{"formula": "MgZn3S4", "sg": "P-43m, No. 215", "case": "neutral magnesium-site vacancy (V(Mg)), magnesium chemical potential at its upper limit", "xc": "DFT-r2SCAN", "ΔM_tot [μ_B]": 0.0}
{"formula": "La4Ti3O12", "sg": "R-3, No. 148", "case": "(01-12) face, TiO termination above O, from the bulk band edges", "xc": "DFT-HSE06", "EA [eV]": 1.79}
{"formula": "Ag2Ta4O11", "sg": "R-3c, No. 167", "case": "hydrogen interstitial defect (H(i))", "xc": "DFT-HSE06", "transition level (+1/-1) above E_v [eV]": 3.42, "transition level (+1/-1) below E_c [eV]": 0.71}
{"formula": "HfO2 (hafnia)", "sg": "Pca21, No. 29", "case": "pair made of hafnium-site yttrium and hafnium-site tantalum (Y(Hf)–Ta(Hf))", "xc": "DFT-HSE06", "remark": "some electrons of Ta_Hf–Y_Hf(-5) may be the host's own; Ta_Hf–Y_Hf(-5) may not be converged; some electrons of Ta_Hf–Y_Hf(-6) may be the host's own; Ta_Hf–Y_Hf(-6) may not be converged", "transition level (-5/-6) above E_v [eV]": 5.72, "transition level (-5/-6) below E_c [eV]": 0.37}
{"formula": "β-InSe", "sg": "P63/mmc", "case": "P on Se's site", "xc": "r2SCAN+rVV10 with HSE06 band edges", "acceptor level (0/-1) above E_v [eV]": 0.23, "acceptor level (0/-1) below E_c [eV]": 0.97}
{"formula": "K2Na3SiP3", "sg": "Pnma, No. 62", "xc": "r2SCAN+rVV10", "distance between the nearest silicon and phosphorus atoms [angstrom]": 2.17, "distance between the nearest sodium and phosphorus atoms [angstrom]": 2.90, "distance between the nearest potassium and phosphorus atoms [angstrom]": 3.23}
{"formula": "wurtzite gallium(III) nitride", "case": "pair made of a lithium interstitial defect and gallium-site magnesium (Li(i)–Mg(Ga))", "xc": "DFT-HSE06", "remark": "shallow levels aren't counted", "charge state stable across the entire band gap [e]": 0}
{"formula": "SrGa2O4 (strontium gallate)", "sg": "P21/c, No. 14", "case": "oxygen-site chlorine (Cl(O)), 4e (0.15, 0.24, 0.08), under optimal growth conditions for forming this defect", "xc": "r2SCAN with HSE06 band edges", "defect formation energy at the valence band maximum (q = +1) [eV]": -1.68, "defect formation energy at the valence band maximum (q = -1) [eV]": 6.64}
{"formula": "Cu2ZnIn2S5", "sg": "Cm, No. 8", "case": "antisite indium on the zinc sublattice (In(Zn))", "xc": "r2SCAN with HSE06 band edges", "donor level (+1/0) above E_v [eV]": 1.14, "donor level (+1/0) below E_c [eV]": 0.02}
{"formula": "NdN", "sg": "Fm-3m", "case": "(210) surface, ending in half a plane of NdN over NdN", "xc": "DFT-r2SCAN", "remark": "4f levels left out", "direction-averaged surface stress (tensile positive) [N/m]": 1.1}
{"formula": "TaO2I", "sg": "Cmcm, No. 63", "xc": "DFT-HSE06", "theoretical E_g (monolayer) [eV]": 1.55}
{"formula": "MgIn2SnAs4", "sg": "I-42m", "case": "V on Sn's site", "xc": "r2SCAN+rVV10 with HSE06 band edges", "donor level (+1/0) above E_v [eV]": 0.17, "donor level (+1/0) below E_c [eV]": 0.74, "acceptor level (0/-1) above E_v [eV]": 0.53, "acceptor level (0/-1) below E_c [eV]": 0.39}
{"formula": "zincite (zinc(II) oxide)", "case": "pair made of a zinc self-interstitial and oxygen-site nitrogen (Zn(i)–N(O))", "xc": "PBE0", "binding energy for (N(O)-Zn(i))⁺² formed from N(O)⁰ + Zn(i)⁺² (energy released on pairing) [eV]": 0.33, "binding energy for (N(O)-Zn(i))⁺¹ formed from N(O)⁻¹ + Zn(i)⁺² (energy released on pairing) [eV]": 1.61}
{"formula": "alpha-quartz germania", "sg": "P3121, No. 152", "case": "oxygen-site sulfur (S(O))", "xc": "PBE0", "donor level (+1/0) above E_v [eV]": 1.94}
{"formula": "α-molybdenum disilicide", "case": "Mo_Si–Si_Mo double antisite, charge: 0", "xc": "DFT-r2SCAN", "defect formation energy E_form of a closely spaced antisite pair [eV]": 6.02}
{"formula": "CaMg2Bi2", "sg": "P-3m1", "case": "interstitial Bi", "xc": "DFT-HSE06", "remark": "further charges may be stable", "triple donor level (+3/+2) above E_v [eV]": 0.12, "triple donor level (+3/+2) below E_c [eV]": 1.00, "double donor level (+2/+1) above E_v [eV]": 0.19, "double donor level (+2/+1) below E_c [eV]": 0.93, "transition level (+1/-1) above E_v [eV]": 0.51, "transition level (+1/-1) below E_c [eV]": 0.61}